DFT results

crystal; case; method; remark; result
CH3CH(CH2)NC(CH2)N* → CH3C(CH2)NC(CH2)N* + H* on Ni/Si-terminated NiSi(111); -; harmonic transition-state theory on optB88-vdW//rev-vdW-DF2; "the same calculation in rev-vdW-DF2 missed its lab check on barriers; a much lower path may exist"; "log10 of the forward rate constant in s⁻¹ (200 °C) 1.1; log10 of the forward rate constant in s⁻¹ (300 °C) 3.3; log10 of the forward rate constant in s⁻¹ (400 °C) 4.9; log10 of the backward rate constant in s⁻¹ (300 °C, per site at unit coverages) 2.9"
reaction Ni(Me-amd)2* + H* → Ni(Me-amd)* + HMe-amd* on Si-terminated NiSi2(111); HMe-amd: N,N'-dimethylacetamidine, Me-amd: N,N'-dimethylacetamidinate; harmonic transition-state theory on optB88-vdW//rev-vdW-DF2; "the same calculation in rev-vdW-DF2 missed its lab check on barriers; the saddle is only one stage's, and another may be higher; DFT didn't follow the whole path"; "log10 of the forward rate constant in s⁻¹ (200 °C, per site at unit coverages) -0.7; log10 of the forward rate constant in s⁻¹ (300 °C, per site at unit coverages) 1.7; log10 of the forward rate constant in s⁻¹ (400 °C, per site at unit coverages) 3.4; log10 of the backward rate constant in s⁻¹ (300 °C, per site at unit coverages) -2.5"